Mo(110), with half a layer of O in threefold hollows (2×1), surface Mo atom (bonded to O and 10 Mo, and to Cl of the adsorbate; 1.1 Å below the adsorbate-free surface's top heavy atom) beside intact adsorbed MoOCl4, coverage 0.89 per nm² by RPBE ΔSCF on r²SCAN+rVV10 geometries (remark: its lab check passed, but had no case like this; partly dissociated, with a bond stretched by over 18%; at best metastable, as a reacted form is lower) => binding energy of the Mo 3d5/2 photoemission line (zero at the Fermi level, calibrated using one measured line) 228.16 eV, Mo 3d5/2 BE shift from the substrate signal 0.26 eV
sandwich of non-crystalline Al2O3 between molybdenum (110) slabs enriched in oxygen by 6.2 atoms per nm², Mo atom (bonded to 1 O at 2.08 Å, 1 H at 2.13 Å and 6 Mo at 2.58 to 3.20 Å; bonded to the added H; in the electrode's outer plane) at H on O's site (1.0 Å outside the electrode's outer plane) in a stack by r²SCAN ΔSCF (remark: atoms' shifts narrowly missed their lab check; one small model of the interface; the stack has a lower, rebuilt form) => Mo 3d5/2 CEBE (zero at EF, scale calibrated to one measured line) 228.10 eV, EB(Mo 3d) − mean EB(Mo 3d, defect-free electrode interior) 0.03 eV